crystal  space group  case  theory  remark  surface energy γ [J m⁻²]
Ca₇Cu₁₆MnS₁₆  P3̄m1  (011̄2) surface  r²SCAN  -  0.47
Li₂Cu₃Ga  R3̄m  (101̄1) surface  GGA-PBEsol  -  1.17
Hf₂ZrN  Cmmm  (110) surface  r²SCAN  -  2.18
MgNiAl₄  Cmcm  (112) surface, no spin  r²SCAN  -  1.13
BaLaCuTe₃  Cmcm  (001) surface  r²SCAN  perhaps lowered by a distortion  0.43
ScHf₃N₄  C2/m  (311̄) surface  r²SCAN  -  1.66
Cs₂TaNiTe₄  C2/c  (102̄) surface  r2SCAN+rVV10  -  0.24
Fe3Ni  Cmmm  (113) surface  r²SCAN  -  2.51
Y₄Te₃S₂  C2/m  (101) surface  r²SCAN  -  0.48
NiAs-type scandium monotelluride  P6₃/mmc  (101̄1) surface  GGA-PBEsol  -  0.87
Sc₃ZnN  R3̄c  (101̄4) surface  r²SCAN  -  1.83
Co3Ni  P63/mmc  (0001) surface  r²SCAN  -  2.35
SrNiAl₄  Cmcm  (041) surface, no spin  r²SCAN  -  0.99
YGa  Cmcm  (010) surface  r²SCAN  -  0.85
Ti₃InB  Pm3̄m  (110) surface  r²SCAN  -  2.37
Tc₃Pd  P6₃/mmc  (101̄0) surface  r²SCAN  -  2.40
magnesium disulfate  P2₁2₁2₁  (001) surface  r²SCAN  -  0.30
Lu15InO16Se8  Cm  (10-1) surface  r²SCAN  -  0.96
AgCuCdSnSe₄  I4̄  (213) surface  r2SCAN+rVV10  -  0.56
Ir₂Hg₂B  Cmcm  (010) surface  r²SCAN  perhaps lowered by a distortion  0.59
pyrochlore mercury pyroantimonate  -  (211) surface  GGA-PBEsol  -  1.28
GaSnTe  R3̄m  (0001) surface  r2SCAN+rVV10  -  0.12
Ni₃O₄  Fd3̄m  (100) surface  r²SCAN  -  1.19
SrNiAl₂  Cmcm  (041) surface, no spin  r²SCAN  -  1.02